DFT results

Within HSE06 on r²SCAN geometries, a Ga atom (neighbours O at 1.84, 1.88, 1.88 and 1.93 Å; nearest metal Ga at 2.85 Å; 2.32 Å from the defect) at an O vacancy holding one H (charge 0; as H on metal; the missing O was bonded to 1 In and 2 Ga; nearest metals Ga at 1.8 Å, Ga at 2.3 Å, Ga at 3.1 Å, In at 3.4 Å and Ga at 3.5 Å) in non-crystalline In–Ga–Zn oxide with [In]:[Ga]:[Zn] = 1:2:1 (remark: not checked against measurements; a learned potential made the glass; this method's Ga and In couplings were 30 to 70% too small in two measured radicals; the isotropic part lacks core polarization; this form is never the stable one in HSE06) is found to have a Fermi contact term of the ⁶⁹Ga nucleus of 51.0 MHz, a smallest-magnitude principal value of the ⁶⁹Ga hyperfine tensor of 48.7 MHz, an intermediate-magnitude principal value of the ⁶⁹Ga hyperfine tensor of 49.7 MHz and a largest-magnitude principal value of the ⁶⁹Ga hyperfine tensor of 54.6 MHz.